First-principles data

Within r2SCAN-L, Ca3Sn (space group Pm-3m, No. 221) (remark: doubtful: it includes the strain energy of another functional's geometry) is found to have a ΔEf of -0.48 eV per atom.
Within r2SCAN+rVV10, Hg3Zn2S4Te (space group R3m) (remark: doubtful: it includes the strain energy of another functional's geometry) is found to have a ΔEf of -0.45 eV per atom.
TaHfSi (space group Fmmm, No. 69) was studied in r2SCAN meta-GGA, where its ΔEf equals -0.70 eV per atom.
Within MS2, CaZnAgGa (space group F-43m, No. 216) is found to have a ΔEf of -0.15 eV per atom.
AgGa2AsTe2 (space group I-4m2, No. 119) was studied in DFT (PBEsol), where its ΔEf equals -0.22 eV per atom.
IrCu2 (space group Immm) was studied in r2SCAN-L, where its ΔEf equals 0.14 eV per atom.
YScIn2N4 (space group Cm, No. 8) was studied in DFT (PBEsol), where its ΔEf equals -0.89 eV per atom.
YTiSe (space group P4/nmm, No. 129) was studied in DFT (PBEsol), where its ΔEf equals -1.04 eV per atom.